monoclinic-phase HfO2(010) capacitor with Mo(110) electrodes and 5.6 excess O atoms per nm², added Si atom (bonded to 8 Mo at 2.47 to 3.05 Å; 0.4 Å into the electrode from the electrode's outer plane) at Si on Mo's site (0.4 Å into the electrode from the electrode's outer plane) in a stack by LAK ΔSCF on r2SCAN geometries (remark: atoms' shifts narrowly missed their lab check; one small model of the interface; includes a wider rearrangement of the stack) → Si 2p BE (vs. E_F, calibrated to one measured line) 99.18 eV
CH3CH(CH3)OH* → CH3C(CH3)OH* + H* on Cp-precovered Mo(110) (2.3 Cp/nm²), A = 1.75 nm² by RPBE//rev-vdW-DF2 (remark: the reactant is unbound in this method, so this means little) → activation energy from the adsorbed reactant 1.15 eV
hydroxylated m-HfO2(-111) surface with terminal OH, bridging OH and H2O coverages of 2.3, 2.3 and 2.3 nm⁻², O atom (in C5H7O2; bonded to C, and to Hf of the surface) of reacted acetylacetone (enol) (split into C5H7O2 (on Hf) and H (on O)), adsorbed at a surface density of 0.76 × 10¹⁴ per cm² by PBEsol ΔSCF on r2SCAN+rVV10 geometries (remark: its lab check passed, but had no case like this; other products may be lower) → E_B(O 1s) (adsorbate-free surface E_vac = 0, calibrated to one experimental line) 536.45 eV, O 1s relative binding energy (substrate line set to zero) 1.56 eV
Pd in place of one Al atom 2.7 Å below the Al-terminated γ-TiAl(110) surface, indices of the four-atom cell by rev-vdW-DF2 → vertical offset of Pd above the highest atoms of the clean substrate -2.79 angstrom, Pd off-centering distance 0.06 angstrom, distance between Pd and the closest Al atom 2.70 angstrom, distance between Pd and the closest Ti atom 2.84 angstrom, net Bader charge of Pd -1.95 e, maximum atomic displacement d_max in the host 0.08 angstrom
amorphous gallium-zinc oxide (5:1 Ga:Zn), O atom (bonded to 3 Ga; 3.33 Å from the defect) at interstitial H (charge -1; as a hydroxyl; nearest metals Ga at 2.5 Å, Zn at 2.6 Å, Ga at 2.7 Å, Zn at 2.8 Å and Ga at 3.0 Å) by r2SCAN (remark: not checked against measurements; a learned potential made the glass; metals trap two of the electrons; without the cell's charged background, about 0.2 eV higher per unit of positive charge; with the core hole its sign may differ) → O 1s XPS binding energy shift (initial-state approximation) referenced to the mean of all O sites in the defect-free film -0.23 eV, initial-state oxygen 1s core-electron binding energy minus that of the same atom without the defect 0.35 eV
Sb monomer at an A step (square microfacet) on Ru(0001) by transition-state theory on r2SCAN+rVV10 with PBEsol's prefactor (remark: this method missed its lab check on barriers; the slab's magnetism may be an artefact) → terrace site-to-site jump frequency per path at 25 °C 5.9e+08 s⁻¹, terrace site-to-site jump frequency per path at 100 °C 3e+09 s⁻¹, terrace site-to-site jump frequency per path at 250 °C 1.9e+10 s⁻¹, terrace site-to-site jump frequency per path at 400 °C 5.3e+10 s⁻¹
amorphous mixed oxide of indium, gallium and zinc in the atomic proportions 3:2:1, O atom (bonded to 2 In and 1 Ga; 3.13 Å from the defect) at an O vacancy holding one H (charge +1; as H on metal; the missing O was bonded to 2 In and 1 Ga; nearest metals In at 1.9 Å, In at 2.1 Å, Ga at 2.7 Å, Ga at 3.1 Å and Ga at 3.4 Å) by r2SCAN (remark: not checked against measurements; a learned potential made the glass; without the cell's charged background, about 0.2 eV higher per unit of positive charge; with the core hole its sign may differ) → O 1s XPS binding energy shift (initial-state approximation) referenced to the mean of all O sites in the defect-free film -0.30 eV, initial-state oxygen 1s core-electron binding energy minus that of the same atom without the defect -0.15 eV
low-cristobalite SiO2 (101) facet terminated by single silanols at 4.9/nm², Sb atom (in C6H18ClInSbSi2; bonded to 2 Si and In) of the adsorbed product of the step O-InCl2* + Sb(SiMe3)3 → O-InCl(Sb(SiMe3)2)* + SiMe3Cl (earlier: InCl3 monomer binds at O-H and loses Cl as HCl), adsorbed at a surface density of 0.61 × 10¹⁴ per cm² by r2SCAN+rVV10 (remark: the product may have lower forms) → minimum Sb–Si bond length 2.59 angstrom, longest Sb–Si bond 2.62 angstrom, d(Sb–In) 2.72 angstrom, height above the topmost non-hydrogen atom of the adsorbate-free surface 2.4 angstrom